Task: estimate the r2SCAN+D3(BJ) result for neutral Sn on the S site in TaSnSSe₃ (P3m1) (24-atom supercell, referenced to the pure elements).
Answer: defect formation energy 2.56 eV